Computed values

an O vacancy with added 2 H near the interface of amorphous HfO2 on amorphous SiO2 (1.2 Å into the amorphous HfO2 from interface 1) was studied in r²SCAN (remark: one site in one model; a nearby site is lower; a lower state of another sort isn't counted; not checked against measurements), where its Eb relative to 2 free H atoms (positive if bound), at fixed charge q = +1 equals 4.49 eV.